Crystal; Symmetry; Case; Functional; Remark; E_surf [J/m2]; experimental value
LiRaPt2Al2 (0001) surface; P6_3/mmc; another cut; r2SCAN+rVV10; -; 1.0; -
gamma-Ga (130) surface; Cmcm; -; DFT-r2SCAN; -; 0.6; Ga (Cmce): mean surface energy 0.767 J/m² (283 to 293 K)
Zr2ReNi; Fm-3m; (331) surface; r2SCAN+rVV10; -; 2.4; -
AuGaO2 (11-20) surface; R-3m; -; r2SCAN+rVV10; -; 1.4; -
BaTh2RhIr2 (010) surface; Cmcm; -; DFT-PBE; -; 0.1; -
LaRh2B2C; I4/mmm; (101) surface; DFT-r2SCAN; -; 1.9; -
Ta3Be2 (201) surface; P4/mbm; -; DFT-r2SCAN; -; 3.0; -
LaRu3Si2 (20-21) surface; P6/mmm; -; DFT-PBE; -; 1.6; -
KRh2As2 (001) surface; I4/mmm; another cut; DFT-PBE; -; 0.4; -
TaReO6; R3; (01-12) surface; r2SCAN+rVV10; may be polar; 1.1; -
CsRbCu4O3 (001) surface; C2/m; another cut; r2SCAN+rVV10; may be polar; 0.4; -
CaIn; Pm-3m; (211) surface; DFT-r2SCAN; -; 0.7; -
YbCuBi (11-22) surface; P6_3mc; -; r2SCAN+rVV10; -; 1.1; -
PoOI2 (001) surface; P2_1/m; -; r2SCAN+rVV10; -; 0.1; -
PbGeS2 (20-1) surface; P-1; -; r2SCAN+rVV10; -; 0.4; -
YAl2Si2 (0001) surface; P-3m1; -; DFT-r2SCAN; -; 0.9; -